Computed values

Calculations on a pair of substitutional Si and Ti atoms on the Cu sublattice of copper [Fm-3m, No. 225] (separated by 2.63 Å, their lattice sites by 2.53 Å, 4 host atoms adjacent to both, 108-site supercell) with RPBE on rescaled r2SCAN geometries (remark: the same calculation in r2SCAN missed its lab check on indium's pairs in Cu and Ag) yield a binding energy (positive if they attract) of 0.137 eV.
Calculations on a pair of substitutional Al and Cl atoms on the Mo sublattice of molybdenum [Im-3m, No. 229] (separated by 4.15 Å, their lattice sites by 4.46 Å, 2 host atoms adjacent to both, 108-site supercell) with PBEsol on rescaled r2SCAN geometries (remark: the same calculation in r2SCAN missed its lab check on indium's pairs in Cu and Ag; may not be converged with the k-mesh) yield a binding energy (positive if they attract) of 0.036 eV.
Calculations on the Ti-F complex (substitutional Ti and off-center substitutional F on two Ru sites) in ruthenium metal (Ru) [P6$_{3}$/mmc] (supercell of 96 sites, pair distance 1.95 Å, ideal sites 2.71 Å apart, 4 shared host neighbours, F with 4 neighbouring Ru) with PBEsol on rescaled r2SCAN geometries (remark: the same calculation in r2SCAN missed its lab check on indium's pairs in Cu and Ag; may include binding to the vacancy beside F; the interaction reaches far, so further shells and periodic images may matter) yield a binding energy (positive if they attract) of 0.740 eV.
Calculations on the Ru-C pair (Ru on Cu's site and interstitial C) in CuAl2 [I4/mcm] (θ phase structure, 96-site supercell, 2.39 Å apart, sharing 2 host neighbours, C beside 4 Al) with r²SCAN (remark: not checked against measurements) yield a binding energy (positive if they attract) of 0.210 eV.